DFT-PBE predicts that PbCaFeTaO6 (space group F-43m) has an average DOS within approximately ±0.2 eV of the Fermi level of 0.418 states/eV per atom, a spin polarization near E$_F$ of -99.99 % and a max. atomic spin moment m$_s$ of 0.845 μB.
DFT (LDA) predicts that PtCu$_2$ (space group C2/m) (ε$_{biax}$ = +3% in the (001) plane) has an average DOS within approximately ±0.2 eV of the Fermi level of 0.406 states/eV per atom, a total energy per atom referenced to zero strain of 20.31 meV per atom and an average in-plane stress (σ$_{xx}$ + σ$_{yy}$)/2 (tensile > 0) of 8.597 GPa.
RPBE predicts that Bi2InN3 (space group I4/mmm) (remark: doubtful) has an average DOS within approximately ±0.2 eV of the Fermi level of 0.043 states/eV per atom.
DFT-PBE gives Ag$_3$Sb (space group P$\bar{6}$m2) (ε$_{biax}$ = -2% in the (0001) plane) (remark: doubtful) an average DOS within approximately ±0.2 eV of the Fermi level of 0.317 states/eV per atom and an average Fermi velocity of 10.31 10⁵ m/s.
DFT (r2SCAN) predicts that Hf$_4$ZrCN$_4$ (space group Imm2) (ε$_{biax}$ = -1.6% in the (001) plane) has an average DOS within approximately ±0.2 eV of the Fermi level of 0.269 states/eV per atom, a total energy per atom referenced to zero strain of 11.45 meV per atom and an average in-plane stress (σ$_{xx}$ + σ$_{yy}$)/2 (tensile > 0) of -9.666 GPa.
DFT-PBEsol predicts that Zr$_2$CN (space group R$\bar{3}$m) (ε$_{biax}$ = -0.5% in the (0001) plane) has an average DOS within approximately ±0.2 eV of the Fermi level of 0.253 states/eV per atom, an average Fermi velocity of 8.161 10⁵ m/s, a total energy per atom referenced to zero strain of 1.032 meV per atom and an average in-plane stress (σ$_{xx}$ + σ$_{yy}$)/2 (tensile > 0) of -2.646 GPa.
PBE+SOC predicts that TaNb$_3$C$_2$N$_2$ (space group Pmm2) (ε$_{biax}$ = -2.25% in the (100) plane) (remark: doubtful: the k-mesh, or the interpolation on it, may be too coarse) has an average DOS within approximately ±0.2 eV of the Fermi level of 0.440 states/eV per atom.
DFT (LDA) gives CoPt (space group P-6m2) (on the lattice of CoCu) an average DOS within approximately ±0.2 eV of the Fermi level of 0.925 states/eV per atom, an average Fermi velocity of 4.180 10⁵ m/s, a spin polarization near E$_F$ of -54.44 % and a max. atomic spin moment m$_s$ of 1.650 μB. As measured, unstrained CoPt (CuAuI type, P4/mmm) has an ordered moment of 1.6 μB (for Co, ordered).
DFT-PBE predicts that LaMnFeGe2 (space group I-4m2) (+1.5% uniaxial strain along [110]) (remark: doubtful) has an average DOS within approximately ±0.2 eV of the Fermi level of 0.661 states/eV per atom, a spin polarization near E$_F$ of 22.95 %, a max. atomic spin moment m$_s$ of 2.903 μB, a total energy per atom referenced to zero strain of 1.397 meV per atom and a uniaxial stress (tension positive) of 1.234 GPa.
DFT-PBEsol predicts that rutile-type tungsten dioxide (ε$_{biax}$ = -1.2% in the (001) plane) has an average DOS within approximately ±0.2 eV of the Fermi level of 0.263 states/eV per atom, a total energy per atom referenced to zero strain of 7.293 meV per atom and an average in-plane stress (σ$_{xx}$ + σ$_{yy}$)/2 (tensile > 0) of -8.476 GPa.
DFT-PBEsol predicts that NiCu$_7$ (space group Fm$\bar{3}$m) (ε$_{biax}$ = +1% in the (001) plane) has an average DOS within approximately ±0.2 eV of the Fermi level of 0.324 states/eV per atom, a total energy per atom referenced to zero strain of 0.867 meV per atom and an average in-plane stress (σ$_{xx}$ + σ$_{yy}$)/2 (tensile > 0) of 1.349 GPa.
r2SCAN+rVV10 predicts that HfTe2 (space group P-3m1) has an average DOS within approximately ±0.2 eV of the Fermi level of 0.148 states/eV per atom.
DFT-PBE predicts that Ti2Ag (space group I4/mmm) (remark: doubtful: the average over energy may be far from the value at the Fermi level itself, and can even change the other way) has an average DOS within approximately ±0.2 eV of the Fermi level of 0.776 states/eV per atom.
DFT-PBEsol gives rock-salt ZrC (space group Fm-3m) an average DOS within approximately ±0.2 eV of the Fermi level of 0.153 states/eV per atom, an average Fermi velocity of 5.655 10⁵ m/s, an isotropic shear modulus μ (Hill approximation) of 174.1 GPa, a Hill Young's modulus E$_H$ of 420.1 GPa, an elastic stiffness coefficient c$_{11}$ of 506.5 GPa and an elastic stiffness coefficient c$_{12}$ of 104.7 GPa. When ZrC (Fm-3m) is measured, the shear modulus is 173 GPa (298 K), the Young's modulus is 407 GPa (single crystal), the C11 is 472 GPa (single crystal, 298 K, carbon-deficient, ZrC0.89 to ZrC0.94) and the C12 is 98.7 GPa (single crystal, 298 K, carbon-deficient, ZrC0.89 to ZrC0.94).
WC gives VPt3 (space group Pm-3m) (-1% biaxial strain in the (111) plane) an average DOS within approximately ±0.2 eV of the Fermi level of 1.111 states/eV per atom, a spin polarization near E$_F$ of 72.42 % and a max. atomic spin moment m$_s$ of 1.411 μB. Measurements on unstrained VPt3 (phase not stated) find an ordered moment of 1 μB (for V, 1.7 K, atomically ordered).
r2SCAN+SOC gives Ge$_2$Sn$_3$ (space group R$\bar{3}$m) (remark: doubtful) an average DOS within approximately ±0.2 eV of the Fermi level of 0.031 states/eV per atom.
DFT-PBEsol predicts that a two-dimensional crystal of MoReS$_2$Te$_2$ (ε$_{xx}$ = +2.4%, other strain components zero, x ∥ shortest lattice vector) has an average DOS within approximately ±0.2 eV of the Fermi level of 0.572 states/eV per atom, a total energy per atom referenced to zero strain of 5.153 meV per atom and a uniaxial stress (tension positive) of 2.003 N/m.
DFT-PBEsol predicts that TaMo (space group Pm-3m) has an average DOS within approximately ±0.2 eV of the Fermi level of 0.591 states/eV per atom and an average Fermi velocity of 7.962 10⁵ m/s.
DFT (r2SCAN) gives Fe$_2$CoPd (space group P4/mmm) an average DOS within approximately ±0.2 eV of the Fermi level of 0.396 states/eV per atom, an average Fermi velocity of 5.265 10⁵ m/s, a spin polarization near E$_F$ of -40.42 % and a max. atomic spin moment m$_s$ of 3.146 μB.
DFT-PBE gives MnFe (space group P4/mmm) (ε$_{biax}$ = -1.5% in the (100) plane) (remark: doubtful) an average DOS within approximately ±0.2 eV of the Fermi level of 1.529 states/eV per atom, an average Fermi velocity of 3.121 10⁵ m/s, a total energy per atom referenced to zero strain of 9.098 meV per atom and an average in-plane stress (σ$_{xx}$ + σ$_{yy}$)/2 (tensile > 0) of -9.699 GPa.
DFT (LDA) gives RuNiSi$_4$ (space group R$\bar{3}$m) an average DOS within approximately ±0.2 eV of the Fermi level of 0.345 states/eV per atom.
DFT-PBE gives SbFeNi$_2$O$_6$ (space group R3) (ε$_{biax}$ = +1% in the (0001) plane) (remark: doubtful) an average DOS within approximately ±0.2 eV of the Fermi level of 0.235 states/eV per atom, a spin polarization near E$_F$ of -99.39 % and a total energy per atom referenced to zero strain of 1.796 meV per atom.
vdW-DF-cx gives a sheet of PdTiMoSe6 (+1.2% biaxial strain in its plane) an average DOS within approximately ±0.2 eV of the Fermi level of 0.247 states/eV per atom.
GFN1-xTB (tight binding) predicts that WTiSe$_4$ (space group P$\bar{6}$m2) (remark: doubtful: it relaxed to a cell whose proportions differ from the given one's by over 8%) has an average DOS within approximately ±0.2 eV of the Fermi level of 0.796 states/eV per atom.
DFT-PBE predicts that Mo$_3$Fe$_3$AlGe (space group Pm) (ε$_{biax}$ = +1.6% in the (010) plane) has an average DOS within approximately ±0.2 eV of the Fermi level of 0.740 states/eV per atom, a spin polarization near E$_F$ of -4.43 %, a max. atomic spin moment m$_s$ of 2.211 μB, a total energy per atom referenced to zero strain of 6.187 meV per atom and an average in-plane stress (σ$_{xx}$ + σ$_{yy}$)/2 (tensile > 0) of 4.654 GPa.
DFT-PBE gives CrNiAs$_2$Se$_6$ (space group C2) (P = 4 GPa) an average DOS within approximately ±0.2 eV of the Fermi level of 0.284 states/eV per atom, a spin polarization near E$_F$ of -2.41 % and a max. atomic spin moment m$_s$ of 2.366 μB.
DFT (r2SCAN) predicts that HfPdSi$_2$ (space group Pmma) has an average DOS within approximately ±0.2 eV of the Fermi level of 0.439 states/eV per atom.
DFT-PBEsol gives hcp elemental silver an average DOS within approximately ±0.2 eV of the Fermi level of 0.288 states/eV per atom, a directionally averaged bare plasma frequency of 9.042 eV, an ω$_p$ (basal plane) of 9.034 eV, an ω$_p$ ∥ c of 9.060 eV, a bulk resistivity × MFP, directional mean of 8.245 10⁻¹⁶ Ω m² and a ρ$_{0λ}$ within the basal plane of 8.026 10⁻¹⁶ Ω m². Experiment gives Ag (Fm-3m) a plasma energy of 9.1 eV (Drude, interband term separate), a plasma energy of 9 eV and a plasma energy of 9.12 eV (Drude model).
SCAN predicts that HfTa$_2$Ge$_6$ (space group C222) (ε$_{biax}$ = -3% in the (100) plane) has an average DOS within approximately ±0.2 eV of the Fermi level of 0.241 states/eV per atom.
DFT-PBEsol gives rock-salt ZrN (space group Fm-3m) an average DOS within approximately ±0.2 eV of the Fermi level of 0.328 states/eV per atom and an average Fermi velocity of 10.32 10⁵ m/s.
DFT (r2SCAN) predicts that rock-salt YBi (space group Fm-3m) has an average DOS within approximately ±0.2 eV of the Fermi level of 0.113 states/eV per atom.
AM05 predicts that CoNi3O4 (space group Cmmm) (+2% uniaxial strain along [001]) has an average DOS within approximately ±0.2 eV of the Fermi level of 1.452 states/eV per atom, a spin polarization near E$_F$ of -52.61 % and a max. atomic spin moment m$_s$ of 2.472 μB.